First-principles data

compound, space group, case, method, remark, result
Fe-for-S substitution in a freestanding 2H-phase MoS₂ monolayer, -, -, r²SCAN+rVV10, -, most stable charge state for EF at midgap 0.00 e
L12 Al₃Zr, -, r2SCAN structure, LAK + Boltzmann transport with a constant mean free path, not checked against measurements, "relative resistivity change in a transverse magnetic field (orbital effect, averaged over three axes, B times mean free path of 100 T nm) 1.1 %; relative resistivity change in a transverse magnetic field (orbital effect, averaged over three axes, B times mean free path of 1000 T nm) 32 %; orbital magnetoresistance with field parallel to current (average of three axes, B times mean free path = 100 T nm) 0.59 %; orbital magnetoresistance with field parallel to current (average of three axes, B times mean free path = 1000 T nm) 11 %"
amorphous HfO2 with 6.7 OH per nm², -, "reaction O-[C3H9Si]* + Hf(NMe2)4 → O-Hf(NMe2)3* + [C3H9Si]NMe2 (Hf(NMe2)4 = tetrakis(dimethylamido)hafnium) at a full inhibitor layer of methoxytrimethylsilane (bound by SiMe3(OMe) + H* → SiC3H9* + CH4O; 2.5 per nm²), less one molecule per cell,, 1.19 nm² cell, gas at 10 Pa", transition-state theory on optB88-vdW//r²SCAN+rVV10, not checked against measurements; one patch of a glass that a learned potential made; with estimated vibrations, "log10 of net reaction events per site per second at 150 °C, disregarding competing reactions -11.9; log10 of net reaction events per site per second at 250 °C, disregarding competing reactions -11.1; log10 of net reaction events per site per second at 350 °C, disregarding competing reactions -10.6"
"silanol-terminated SiO₂ (α-cristobalite, (101) face) with 4.9 single ≡Si–OH sites per nm²", -, "C atom (in C4H13N2Zr; bonded to 3 H and N; C-N 1.44 Å) of the adsorbed product of the step O-Zr(NMe2)3* → O-ZrH(NMe2)2* + MeN=CH2 (earlier: Zr(NMe2)4 binds at O-H and loses NMe2 as HNMe2), coverage 0.61 per nm²", r²SCAN on r²SCAN+rVV10 geometries, the product may have lower forms, "ground-state q_Bader(C) 0.33 e; final-state partial charge on C from Bader analysis, including the charge of the core hole -0.78 e; extra electrons in the adsorbate's Bader volumes with the core hole relative to the ground state (overestimate of charge transfer) 0.11"
α-Al2O3, R-3c, "Os on Al's site, net spin 3 μB at charge +2 and 2 μB at charge +1", r²SCAN, this method missed its lab check, trap level Et − Ev (+1/+2) 1.68 eV; trap depth Ec − Et (+1/+2) 5.47 eV
"fluorinated wurtzite ZnO(10-10), with 11.9 F per nm²", -, surface F atom (bonded to 3 Zn; 1.9 Å below the surface's top heavy atom; one of 4 alike), PBEsol ΔSCF on r²SCAN+rVV10 geometries, "its lab check passed, but had no case like this; the surface is metastable, as it has a lower form", "F 1s binding energy (referenced to the vacuum level, calibrated to one measured line) 691.76 eV"
the gas-phase dissociative ionization e⁻ + BH2Br → BHBr⁺ + H + 2 e⁻, -, -, r²SCAN-D4//ωB97X-D3(BJ), not checked against measurements, 0 K thermochemical threshold energy 11.86 eV
wurtzite GaN with B on 16.7% of the cation sites, -, "(0001) film at +2% biaxial strain, one quasi-random Ga40B8N48 cell", GGA-PBEsol, not checked against measurements, a-axis length 3.135 Å; lattice constant c 4.980 Å
TaN, P-6m2, "molybdenum diffusion by exchange with a vacancy, on Ta's site, paired with a vacancy of Ta, rich limits set by the pure elements or spontaneous vacancies, ignoring other compounds", PBEsol on r²SCAN geometries, the same calculation in r2SCAN missed its lab check; diffusion in real samples may be far faster, activation energy for diffusion including vacancy formation in the tantalum-rich limit 7.22 eV; activation energy for diffusion including vacancy formation in the nitrogen-rich limit 4.55 eV
the reaction NH2N* → NH2* + N* on Ru(10-15), -, -, RPBE//rev-vdW-DF2, not checked against measurements, energy of reaction with all species adsorbed separately -2.25 eV
gaseous ScCl, -, -, r²SCAN-D4//PBE0-D3(BJ), a ground state's spin is unsure, energy of the triplet above the singlet -7.5 kJ mol⁻¹
cubic GaSb, -, "Ge(Sb), charge -1, no free-carrier scattering, 1e20 defects/cm³", HSE06 (partly with r²SCAN force constants) + T-matrix and Boltzmann transport, the same calculation in r2SCAN missed its lab check on dopants that give free carriers; the defect's scattering is probably a little low, average rate of phonon scattering by defects at 0.5 THz from bond-stiffness changes alone 0.00080 ns⁻¹; average rate of phonon scattering by defects at 1 THz from bond-stiffness changes alone 0.036 ns⁻¹; average rate of phonon scattering by defects at 1.5 THz from bond-stiffness changes alone 1.9 ns⁻¹; average rate of phonon scattering by defects at 2 THz from bond-stiffness changes alone 5.4 ns⁻¹; average rate of phonon scattering by defects at 3 THz from bond-stiffness changes alone 0.62 ns⁻¹